Computed values

| formula | symmetry | method | remark | calculated energy gap [eV] |
|---|---|---|---|---|
| RuSn | P63/mmc | PBEsol | - | 0.00 |
| monoclinic ordered GaBr0.25Cl0.75 | Cm, #8 | HSE06+D3(BJ) | doubtful: it relaxed to a cell whose proportions differ from the given one's by over 8% | 1.30 |
| monoclinic Sc2S2O6ClF | Pm, #6 | DD-r2SCANH | - | 7.08 |
| tetragonal Nb2MoCo | P4/mmm, #123 | HSE06 | - | 0.00 |